{"formula": "Hf2TaMoC4", "sg": "I4/mmm", "xc": "PET-OMat-S (machine-learned potential)", "shear modulus (VRH average) [GPa]": 191.5, "isotropic Young's modulus in the Voigt–Reuss–Hill (VRH) scheme [GPa]": 465.9, "elastic modulus C11 [GPa]": 571.2, "elastic modulus C12 [GPa]": 132.9, "elastic modulus C13 [GPa]": 119.8, "elastic modulus C33 [GPa]": 575.7}
{"formula": "MAX-phase Ta2GaC", "xc": "MACE-MPA-0 (machine-learned potential)", "min. optical phonon freq. at Γ (imag. as negative) [cm⁻¹]": 59.72}
{"formula": "PtGe4S2Se3", "sg": "R3m", "xc": "DFT-r2SCAN", "average DOS within approximately ±0.2 eV of the Fermi level [states/eV per atom]": 0.417}
{"formula": "In3GaP3As", "sg": "Pmm2", "xc": "DFT-r2SCAN", "density [g/cm³]": 4.852, "average nearest-neighbor distance ⟨dNN⟩ [Å]": 2.482, "a [Å]": 4.120, "unit cell dimension b [Å]": 8.272, "lattice parameter c [Å]": 5.844, "average distance from the As site to its 4 nearest neighbors [Å]": 2.607}
{"formula": "PtCuZn", "sg": "I4mm", "xc": "HISS", "average DOS within approximately ±0.2 eV of the Fermi level [states/eV per atom]": 0.182, "Fermi velocity averaged over the Fermi surface [10⁵ m/s]": 12.10}
{"formula": "Al2Ga2N3As", "sg": "Cm", "xc": "DFT-HSE06", "atomic volume [Å3/atom]": 13.3}
{"formula": "Cs2KMoBrF5", "sg": "I4mm", "case": "+3% biaxial strain in the (001) plane", "xc": "DFT-HSE06", "remark": "without LO-TO splitting", "highest phonon wavenumber at q = 0 (without LO–TO splitting) [cm⁻¹]": 475}
{"formula": "ordered Ga0.5Al0.5P0.5Sb0.5", "sg": "Pmm2", "case": "+3% (010) biaxial strain", "xc": "DFT-PBEsol", "remark": "doubtful: it relaxed to a cell whose proportions differ from the given one's by over 8%", "energy relative to the unstrained structure [meV per atom]": 17.47, "mean in-plane stress (negative in compression) [GPa]": 3.708}
{"formula": "IrPt2Al2", "sg": "P-3m1", "xc": "DFT-HSE06", "remark": "without LO-TO splitting", "highest phonon wavenumber at q = 0 (without LO–TO splitting) [cm⁻¹]": 362}
{"formula": "Pb2WO5", "sg": "C2/c", "xc": "SOGGA", "directional harmonic mean hole mass ⟨1/mh*⟩⁻¹ [m0]": 0.729}
{"formula": "BTe", "sg": "P-3m1", "xc": "PET-MAD-S 1.6+D3(BJ) (machine-learned potential)", "min. optical phonon freq. at Γ (imag. as negative) [cm⁻¹]": 92.37}
{"formula": "SrAu2", "sg": "Fd-3m", "xc": "DFT-PBEsol", "average DOS within approximately ±0.2 eV of the Fermi level [states/eV per atom]": 0.661}